Computed values

Task: estimate the r2SCAN result for CrSi<sub>15</sub>N<sub>32</sub> [R-3, #148].
Answer: density 4.32 g/cm3, energy relative to the most stable decomposition products 400 meV per atom and cohesion energy 5.30 eV per atom

Q: What does r2SCAN+U give for Sr<sub>16</sub>Ni<sub>15</sub>RhO<sub>48</sub> [Cm, #8]?
A: The density is 5.40 g/cm3 and the energy relative to the most stable decomposition products is 7 meV per atom.